compound	symmetry	method	RMS displacement of Ge along one axis at 298 K (r2SCAN) [Å]
Ni3Ge4	C2/m	r2SCAN, harmonic	0.0818
LaGe	Cmcm	r2SCAN, harmonic	0.0969
NiGe2	Cmce	r2SCAN, harmonic	0.0829